{"compound": "WMoSiGe3", "space_group": "Amm2", "method": "GGA-PBEsol", "energy of formation [eV per atom]": -0.22}
{"compound": "Ga5CuY", "space_group": "P4/mmm", "method": "HSE", "energy of formation [eV per atom]": -0.35}
{"compound": "HgCd2S2Se", "space_group": "P1", "method": "GGA-PBEsol", "energy of formation [eV per atom]": -0.41}
{"compound": "ZrSc3O", "space_group": "Pm-3m", "method": "GGA-PBEsol", "energy of formation [eV per atom]": -1.18}
{"compound": "HfTeHBr", "space_group": "R3m", "method": "rVV10", "energy of formation [eV per atom]": -0.96}
{"compound": "C3Si2", "space_group": "I41/amd", "method": "r²SCAN", "energy of formation [eV per atom]": 0.65}
{"compound": "CSe2", "space_group": "Pa-3", "method": "rVV10", "energy of formation [eV per atom]": 0.67}
{"compound": "Sn3Te2I2", "space_group": "C2/m", "method": "LDA", "energy of formation [eV per atom]": -0.47}